Computed values

* Sc$_4$PdPtAl$_2$ (space group Pmm2): PET-OMat-S (machine-learned potential) formation energy per atom -0.73 eV/atom
* Mn$_3$Si (space group P6$_3$/mmc): DFT (r2SCAN) (remark: not the ground state; doubtful) formation energy per atom -0.17 eV/atom [lab value: Mn3Si (Fm-3m): formation enthalpy -103 kJ/mol (298 K)]